Relaxed structures from a DFT study of the aqueous cleavage of the Si-C bond of Si(OH)2F-CH2SiH3 (a cluster model of SiC or SiCO) by NH2O⁻; 3 further explicit waters

They can include metastable forms and fragments. Learned potentials proposed many of the starting structures.

The reactants' complex (1 C, 1 F, 15 H, 1 N, 6 O and 2 Si atoms, charge -1, singlet), relaxed in B3LYP-D4 in a continuum of water:
26
pbc="F F F"
O -1.207 1.854 0.487
Si -1.488 0.433 -0.299
O -0.566 -0.745 0.251
F -3.06 0.067 0.027
C -1.441 0.723 -2.132
Si 0.1 1.517 -2.835
O 0.644 -0.158 2.488
N 0.46 1.255 2.582
O 1.577 -1.797 -0.886
O 3.08 -1.035 1.363
O -1.568 -3.075 1.078
H -0.612 1.755 1.292
H 0.162 -0.421 1.637
H -1.596 -0.245 -2.641
H -2.296 1.366 -2.409
H 1.323 0.748 -2.483
H 0.27 2.901 -2.322
H 0.03 1.589 -4.32
H 0.103 1.43 3.526
H 1.396 1.673 2.548
H 0.743 -1.377 -0.516
H 1.805 -1.255 -1.656
H 2.656 -1.331 0.526
H 2.32 -0.681 1.873
H -1.214 -2.191 0.776
H -1.621 -3 2.042

The products' complex (1 C, 1 F, 15 H, 1 N, 6 O and 2 Si atoms, charge -1, singlet), relaxed in B3LYP-D4 in a continuum of water:
26
pbc="F F F"
O -0.183 0.858 -1.115
Si -1.321 -0.39 -1.065
O -2.733 -0.165 -1.94
F -0.601 -1.137 -2.454
C 2.561 -1.914 -0.879
Si 2.809 -0.655 0.478
O -2.037 0.29 0.429
N -2.937 1.383 0.234
O -0.707 0.77 2.681
O 0.259 2.742 0.848
O -0.996 -1.758 -0.145
H 0.434 0.797 -1.857
H -0.002 2.201 1.621
H 2.42 -2.92 -0.451
H 1.676 -1.669 -1.486
H 1.682 -0.659 1.445
H 4.052 -0.952 1.243
H 2.943 0.719 -0.073
H 3.44 -1.942 -1.543
H -3.581 1.344 1.029
H -3.299 0.456 -1.434
H 0.032 0.148 2.751
H 0.124 2.116 0.099
H -1.185 0.501 1.846
H -0.46 -2.407 -0.621
H -2.39 2.242 0.359

An intermediate (1 C, 1 F, 15 H, 1 N, 6 O and 2 Si atoms, charge -1, singlet), relaxed in B3LYP-D4 in a continuum of water:
26
pbc="F F F"
O -1.889 0.232 -0.982
Si -0.58 -0.848 -1.004
O -0.807 -2.378 -0.322
F -1.138 -1.47 -2.556
C 1.084 -0.357 -1.73
Si 2.364 -1.711 -1.655
O -0.058 -0.221 0.597
N -0.956 -0.318 1.701
O 1.025 2.191 1.091
O 0.048 1.346 3.65
O -1.452 2.859 -0.16
H -2.474 0.143 -1.748
H -1.169 -3.019 -0.95
H 0.96 -0.078 -2.789
H 1.502 0.514 -1.201
H 2.661 -2.107 -0.253
H 3.65 -1.284 -2.274
H 1.915 -2.931 -2.381
H -1.872 0.01 1.373
H -1.074 -1.318 1.899
H 0.723 1.285 0.814
H 0.83 2.179 2.05
H -0.692 1.866 3.996
H -0.368 0.702 2.996
H -1.643 1.942 -0.462
H -0.59 2.771 0.3

An intermediate (1 C, 1 F, 15 H, 1 N, 6 O and 2 Si atoms, charge -1, singlet), relaxed in B3LYP-D4 in a continuum of water:
26
pbc="F F F"
O 1.386 0.902 1.737
Si -0.147 0.412 1.19
O -0.837 1.086 -0.207
F -0.848 1.776 2.103
C -1.132 -0.823 2.216
Si -2.794 -1.233 1.475
O 1.27 -0.851 -2.386
N 2.128 0.267 -2.62
O -1.433 -0.048 -2.644
O 0.6 -0.801 0.14
O 3.283 1.348 -0.272
H 1.339 1.635 2.368
H 1.049 -0.811 -1.405
H -0.577 -1.772 2.31
H -1.31 -0.434 3.232
H -3.542 -2.216 2.308
H -3.651 -0.022 1.355
H -2.659 -1.823 0.117
H 1.585 0.934 -3.18
H 2.861 0.976 -1.089
H -1.312 0.365 -1.757
H -0.545 -0.427 -2.804
H 1.159 -1.426 0.621
H -1.36 1.875 -0.008
H 2.625 1.19 0.441
H 2.864 -0.081 -3.241

An intermediate (1 C, 1 F, 15 H, 1 N, 6 O and 2 Si atoms, charge -1, singlet), relaxed in B3LYP-D4 in a continuum of water:
26
pbc="F F F"
O 1.344 1.685 0.58
Si 0.78 0.354 -0.486
O -0.702 1.336 -0.782
F 1.532 1.082 -1.884
C 0.162 -1.191 -1.495
Si -1.479 -1.01 -2.336
O -0.141 -0.412 1.001
N -0.414 0.475 2.04
O 2.659 -1.06 2.558
O -2.8 1.405 0.778
O 2.32 -0.484 -0.024
H 2.265 1.541 0.835
H -0.487 2.173 -1.215
H 0.102 -2.081 -0.844
H 0.906 -1.436 -2.275
H -2.615 -0.811 -1.394
H -1.52 0.086 -3.343
H -1.84 -2.246 -3.107
H -1.387 0.834 1.947
H -0.289 0.013 2.949
H 2.493 -0.858 1.591
H 1.819 -1.42 2.877
H -2.044 1.387 0.112
H -3.371 0.665 0.524
H 2.443 -1.294 -0.535
H 0.265 1.267 1.93
